Within r2SCAN, Sc3Mg7 (C2/m) is found to have a spectral width of the hyperbolic regime of 0.00 eV and a ⟨ε2^inter⟩ (800–2500 nm) of 38.
Within r2SCAN, Ca5AuZn4 (P4/mmm) is found to have a spectral width of the hyperbolic regime of 0.00 eV and a ⟨ε2^inter⟩ (800–2500 nm) of 13.
Within r2SCAN, TaAuZn (P4/nmm) is found to have a spectral width of the hyperbolic regime of 0.00 eV and a ⟨ε2^inter⟩ (800–2500 nm) of 29.
Y2Mg2Ru (I4/mmm) was studied in r2SCAN, where its spectral width of the hyperbolic regime equals 0.00 eV and its ⟨ε2^inter⟩ (800–2500 nm) equals 27.
Within r2SCAN, Rh2Ga (Pnma) is found to have a spectral width of the hyperbolic regime of 0.00 eV and a ⟨ε2^inter⟩ (800–2500 nm) of 56.
Mg5Pd6Sb (Cmmm) was studied in r2SCAN, where its spectral width of the hyperbolic regime equals 0.00 eV and its ⟨ε2^inter⟩ (800–2500 nm) equals 32.
La2PdAu3Ge4 (P-4m2) was studied in r2SCAN, where its spectral width of the hyperbolic regime equals 0.00 eV and its ⟨ε2^inter⟩ (800–2500 nm) equals 30.
Within r2SCAN, Hf4Pd (I4/mmm) is found to have a spectral width of the hyperbolic regime of 0.00 eV and a ⟨ε2^inter⟩ (800–2500 nm) of 45.
Within r2SCAN, Mg2Zr2Pt3 (R3m) is found to have a spectral width of the hyperbolic regime of 0.00 eV and a ⟨ε2^inter⟩ (800–2500 nm) of 48.
Within r2SCAN, Sc2MgAl (P4/mmm) is found to have a spectral width of the hyperbolic regime of 0.00 eV and a ⟨ε2^inter⟩ (800–2500 nm) of 39.
Within r2SCAN, FeNiRh6 (P4/mmm) is found to have a spectral width of the hyperbolic regime of 0.00 eV and a ⟨ε2^inter⟩ (800–2500 nm) of 76.
Within r2SCAN, HfZn8 (I4/mmm) is found to have a spectral width of the hyperbolic regime of 0.00 eV and a ⟨ε2^inter⟩ (800–2500 nm) of 45.